First-principles data

| Crystal | Space group | Case | Theory | Remark | Result |
|---|---|---|---|---|---|
| TiAl3-type Pd3In | - | - | HSE12s | - | B0 152 GPa |
| Sr6AsP2At3 | C2/m | -1% uniaxial strain along [100] | PBEsol | doubtful | conduction-band effective mass 0.41 m₀ |
| B2 AuY | Pm-3m | - | LDA | without LO-TO splitting | highest phonon wavenumber at q = 0 (without LO–TO splitting) 110 cm^-1 |
| Ge2Ga2Te5 | P-3m1 | +0.5% biaxial strain in the (0001) plane | rev-vdW-DF2 | - | calculated bandgap energy 0.00 eV |